Mg3Cd2HgS6 [Cm], neutral cadmium monovacancy (V_Cd) (site 2 of 2), 36-atom cell by revTPSS → calculated largest eigenvalue gap in the neighborhood of the Fermi level 1.676 eV, calculated energy gap between occupied and unoccupied states 0.000 eV
Hf3Zr3CN5 [Pmm2], As substituting for N (site 3 of 5), 1 in 10 by r2SCAN+rVV10 → substitution energy E_sub 4.66 eV
ZrNbSn2S8 [Pm], tin-site aluminum (Al_Sn) (site 2 of 2), 1 in 8 by LDA → N(E) within ~0.4 eV of EF 0.216 states/eV per atom
Sb3AsS6, Se substituting for S (site 4 of 6) in a sheet, 1 in 18 by PBEsol (remark: doubtful) → IP 5.38 eV